With DFT (r2SCAN), we obtain for the Σ83 (119)[1-10] symmetric tilt grain boundary in diamond-cubic C (remark: not checked against measurements; a lower structure may exist) a separation work with plain, relaxed crystal surfaces as the final state of 9.56 J/m².
Calculations on the Σ5 (001) twist grain boundary in bcc Ta with DFT (r2SCAN) (remark: not checked against measurements) yield a separation work with plain, relaxed crystal surfaces as the final state of 4.09 J/m² and a work of separation of the perfect crystal along the grain boundary planes of 5.34 J/m².
Calculations on the Σ25 [11-2](534) symmetrical tilt grain boundary in face-centered cubic aluminum with DFT (r2SCAN) (remark: not checked against measurements) yield a separation work with plain, relaxed crystal surfaces as the final state of 1.46 J/m² and a work of separation of the perfect crystal along the grain boundary planes of 2.06 J/m².
Calculations on the (31-41) twin in hcp Ti with DFT (r2SCAN) (remark: not checked against measurements; r2SCAN puts another bulk phase lower; may depend on the cell's size; the boundary is a wide layer) yield a separation work with plain, relaxed crystal surfaces as the final state of 3.62 J/m².
With DFT (r2SCAN), we obtain for the (30-34) twin in WC-type MoP (remark: not checked against measurements) a separation work with plain, relaxed crystal surfaces as the final state of 3.18 J/m² and a work of separation of the perfect crystal along the grain boundary planes of 4.67 J/m².
With DFT (r2SCAN), we obtain for the Σ97 (978)[11-2] symmetric tilt grain boundary in bcc W (remark: not checked against measurements) a separation work with plain, relaxed crystal surfaces as the final state of 5.09 J/m² and a work of separation of the perfect crystal along the grain boundary planes of 7.84 J/m².
Calculations on the Σ37 (610)[001] symmetric tilt grain boundary in fcc Ag with DFT (r2SCAN) (remark: not checked against measurements) yield a separation work with plain, relaxed crystal surfaces as the final state of 1.60 J/m² and a work of separation of the perfect crystal along the grain boundary planes of 2.13 J/m².
Calculations on the (21-33) twin in WC-type TaN with DFT (r2SCAN) (remark: not checked against measurements; a lower structure may exist) yield a separation work with plain, relaxed crystal surfaces as the final state of 3.55 J/m².
With DFT (r2SCAN), we obtain for the Σ3 (110) twist grain boundary in diamond-cubic Si (remark: not checked against measurements) a separation work with plain, relaxed crystal surfaces as the final state of 2.71 J/m² and a work of separation of the perfect crystal along the grain boundary planes of 3.44 J/m².
With DFT (r2SCAN), we obtain for the boundary of a (30-34) twin in WC (structure type WC) (remark: not checked against measurements; a lower structure may exist) a separation work with plain, relaxed crystal surfaces as the final state of 5.46 J/m².
Calculations on the Au (FCC) Sigma 11 (441)/(-2-25)[1-10] asymmetric tilt GB with DFT (r2SCAN) (remark: not checked against measurements; a lower structure may exist; may depend on the cell's size) yield a separation work with plain, relaxed crystal surfaces as the final state of 1.76 J/m².
With DFT (r2SCAN), we obtain for Σ3 [1-10] asymmetric tilt grain boundary with (11 11 -1)/(115) boundary planes in fcc Ir (remark: not checked against measurements) a separation work with plain, relaxed crystal surfaces as the final state of 5.13 J/m² and a work of separation of the perfect crystal along the grain boundary planes of 6.31 J/m².